{"formula": "akimotoite (MgSiO3)", "sg": "R-3", "case": "Mo substituting for Mg, 1 in 8", "xc": "WC", "net spin moment of the cell [μB]": 2, "largest spin moment on one atom [μB]": 1.560}
{"formula": "ZrPd9Sb2", "sg": "P4/mmm", "case": "neutral zirconium antisite on the antimony site, 24-atom supercell", "xc": "SOGGA11", "density of states within about 0.4 eV of the Fermi level [states/eV per atom]": 0.402}
{"formula": "Ni2SiO4", "sg": "Fd-3m", "case": "rhenium on the silicon site, substituted fraction x = 1/8", "xc": "SCAN+rVV10", "remark": "doubtful", "net spin moment of the cell [μB]": 29, "largest spin moment on one atom [μB]": 1.674}
{"formula": "TiCu2Al3", "sg": "Pm", "case": "neutral missing copper atom (11-fold site), 24-atom supercell, elemental reference states", "xc": "hybrid DFT (HSE06)", "remark": "doubtful: it includes the strain energy of another functional's geometry", "formation energy [eV]": 1.50}
{"formula": "Ca3Sn", "sg": "P6_3/m", "xc": "DFT-PBEsol", "volume [Å³ per atom]": 30.5}
{"formula": "Al6BAs7", "sg": "R3m", "case": "neutral missing arsenic atom (site 4 of 7), 56-atom supercell", "xc": "DFT (r2SCAN)", "mean outward shift of the defect site's first shell of neighbours [Å]": -0.209, "largest shift of a host atom [Å]": 0.421}
{"formula": "MnIr5", "case": "film, in (010) orientation,, thickness of about 11 Å, with substitution of the outermost Ir by Pt", "xc": "BEEF-vdW", "density of states within about 0.2 eV of the Fermi level [states/eV per atom]": 0.923, "spin polarisation near the Fermi level [%]": 30.26, "largest spin moment on one atom [μB]": 3.093}
{"formula": "VCr2C2", "sg": "Cmc2_1", "xc": "DFT (r2SCAN)", "formation energy [eV per atom]": -0.19}